r2SCAN+rVV10 gives tetragonal Hg3Au2S4 in P-42c a bulk modulus B0 of 41 GPa.
r2SCAN predicts that hexagonal ZrNiGa in P-62m has a net spin moment of 0.00 μ_B/atom.
HSE06, on r2SCAN's cells predicts that tetragonal PdPtS2 in P-4m2 has a ΔEg^HSE06 (in-plane strain ε = +1%) of 33 meV.
r2SCAN+U predicts that rhombohedral Ni3PdO4 in R-3m has a cell volume per atom of 9.7 Å^3/atom.
r2SCAN predicts that cubic Cu3MnRu4O12 in Im-3 has a cell volume per atom of 10.1 Å^3/atom.
r2SCAN gives cubic HoCd in Pm-3m a heat of formation of -0.39 eV atom⁻¹.
r2SCAN+rVV10 gives tetragonal Cs2HgSnTe4 in I-42m a crystallographic density Dx of 5.86 g cm⁻³, a signed distance to the hull of all other phases (positive above) of -24 meV per atom and an atomisation energy per atom of 2.70 eV atom⁻¹.
r2SCAN gives Ba6Fe3Ge5Po5 in R-3m a computed E_gap of 0.00 eV.
a learned potential, which relaxed it where DFT didn't predicts that Na4Be2B2O7 in C2 has a volume V from ML-potential-only geometry optimization of 9.85 Å^3/atom, an energy of formation from structural optimisation using only a machine-learning force field of -2.530 eV atom⁻¹ and an energy above hull after MLIP-only relaxation of 39 meV per atom.
r2SCAN gives Eu3Cu2P3 in R-3m a heat of formation of -1.13 eV atom⁻¹.
r2SCAN+rVV10 predicts that Ba3GaSb3 in Pnma has a cell volume per atom of 38.3 Å^3/atom.
r2SCAN+rVV10 predicts that rhombohedral KPd2In3 in R-3m has a net spin moment of 0.00 μ_B/atom.